First-principles data

Task: estimate the PET-MAD-S 1.6 (machine-learned potential) result for BaLaAlS$_4$ (P2$_1$/m, no. 11).
Answer: atomic volume 26.2 Å³ per atom

Q: What does AM05 give for Ga3AsSb2 (Cm)?
A: The theoretical VBM–CBM gap is 0.00 eV.

Task: estimate the r²SCAN result for KGaSiS$_4$ (I$\bar{4}$, no. 82).
Answer: atomic volume 24.9 Å³ per atom

Experimentally, unstrained Ti3Cu4 (tetragonal, I4/mmm) has a = 3.13, c = 19.94 Å.
Task: estimate the r²SCAN result for Ti3Cu4 (I4/mmm) (-2.4% biaxial strain in the (001) plane).
Answer: unit-cell edge length a 3.041 Å, lattice constant c 20.38 Å, ρ$_{calc}$ 7.009 g/cc, ⟨d$_{NN}$⟩ 2.547 Å, min. Ti–1NN distance 2.596 Å and longest Ti–neighbour distance in the first coordination sphere 3.240 Å

Task: estimate the r²SCAN result for YCdAl (P6$_3$/mmc, no. 194).
Answer: atomic volume 22.8 Å³ per atom

Q: What does LDA give for YGe$_2$ (C2/m, no. 12) (remark: doubtful: it includes the strain energy of another functional's geometry)?
A: The formation energy is -0.60 eV atom⁻¹.

Q: What does GGA-PBEsol give for hexagonal SrNiO$_3$ (P6$_3$/mmc, no. 194) (ε$_{biax}$ = +1.6% in the (11$\bar{2}$0) plane)?
A: The atomic volume is 11.9 Å³ per atom.

Task: estimate the HISS result for V$_7$Sn (I4/mmm, no. 139).
Answer: theoretical VBM–CBM gap 0.00 eV

Q: What does PET-OMat-S (machine-learned potential) give for Co3Ir2Si5 (P4/mmm)?
A: The formation energy is -0.38 eV atom⁻¹.

Q: What does r²SCAN give for LaNiSb (P63/mmc) (+3.6% biaxial strain in the (10-10) plane, other dimensions held)?
A: The ⟨d$_{NN}$⟩ is 2.820 Å, the min. Sb–1NN distance is 2.583 Å and the longest Sb–neighbour distance in the first coordination sphere is 2.588 Å.

Q: What does SevenNet-0 (machine-learned potential) give for BaMgAsH (P4/nmm, no. 129)?
A: The atomic volume is 23.7 Å³ per atom.

Task: estimate the HSE result for NbW$_7$ (P4/mmm, no. 123) (uniaxial strain ε = +1.2% along [110]).
Answer: electronic DOS in a window of about ±0.2 eV centered on the Fermi energy 0.294 states/eV per atom, strain energy 3.221 meV per atom and longitudinal stress in uniaxial tension (+) or compression (−) 5.372 GPa

Task: estimate the r²SCAN result for Ga$_3$Al$_3$N$_5$P (Pmm2, no. 25) (uniaxial strain ε = -0.5% along [010]).
Answer: longest Ga–neighbour distance in the first coordination sphere 1.988 Å and average transverse strain 0.147 %

Task: estimate the MACE-MPA-0 (machine-learned potential) result for Ta$_2$Pt$_2$SiGe (Pm, no. 6).
Answer: K$_0$ 160 GPa

Task: estimate the r²SCAN result for NaGaSbH (P6$_3$mc, no. 186).
Answer: hole eff. mass (directional harmonic avg.) 0.175 m_0 and median optical transition energy 3.727 eV

Task: estimate the SevenNet-0 (machine-learned potential) result for BiOF (R$\bar{3}$m, no. 166).
Answer: K$_0$ 55 GPa

Q: What does HSE give for MgMnCl$_6$ (P312, no. 149)?
A: The magnetic moment is 0.38 μB per atom.

Task: estimate the r2SCAN+D3(BJ) result for H$_3$S$_2$ (P1, no. 1).
Answer: K$_0$ 10 GPa

Q: What does LDA (VWN) give for Fe2ZnSi (P4/mmm)?
A: The electronic DOS in a window of about ±0.2 eV centered on the Fermi energy is 0.928 states/eV per atom, the mean Fermi speed is 2.795 10⁵ m/s, the spin polarization P close to the Fermi level is -62.23 % and the maximum atom-resolved spin moment is 0.681 Bohr magnetons.

Q: What does r²SCAN give for Ca2MgMoO6 (P-1) (on the lattice of Sr2MgMoO6)?
A: The median optical transition energy is 7.187 eV.

Task: estimate the GGA-PBEsol result for nine-layer rhombohedral BaRuO$_3$ (uniaxial strain ε = -0.75% along [1$\bar{1}$00]).
Answer: electronic DOS in a window of about ±0.4 eV centered on the Fermi energy 0.589 states/eV per atom, strain energy 0.398 meV per atom and longitudinal stress in uniaxial tension (+) or compression (−) -1.120 GPa

Task: estimate the SevenNet-0 (machine-learned potential) result for Zn3CuSe4 (P-43m).
Answer: lowest ω$_{opt}$(Γ) (< 0 if imaginary) 68.37 cm⁻¹

Task: estimate the HSE03 result for ordered CdS$_{0.8}$Se$_{0.2}$ (I4/m, no. 87) (uniaxial strain ε = -1% along [001]).
Answer: theoretical VBM–CBM gap 0.75 eV

Q: What does r²SCAN give for Fe$_5$Pt$_6$Co (Cmmm, no. 65)?
A: The electronic DOS in a window of about ±0.4 eV centered on the Fermi energy is 0.530 states/eV per atom, the spin polarization P close to the Fermi level is -49.27 % and the maximum atom-resolved spin moment is 3.351 Bohr magnetons.